Simulation summary

Formula; Space group; Case; Method; Remark; Quadrupole coupling eQVzz/h of ⁹³Nb [MHz]
monoclinic HfO2; P21/c; Nb on Hf's site next to Sn on Hf's site, charge -2, spin 1/2, about C1 symmetry, nucleus: Nb with 7 O at 1.95 to 2.28 Å, part of the defect and with the most spin; PBEsol on HSE06 geometries; not checked against measurements; -93.1
monoclinic O2Zr; P21/c; substitutional chlorine impurity at the oxygen site neighboring a substitutional niobium impurity at the zirconium site (ClO–NbZr), charge -1, spin 1/2, on the O site with 3 Zr at a mean 2.09 Å, about C1 symmetry, nucleus: Nb with 6 O at 2.12 to 2.34 Å and 1 Cl at 2.39 Å, part of the defect and with the most spin; r2SCAN on HSE06 geometries; not checked against measurements; 35.3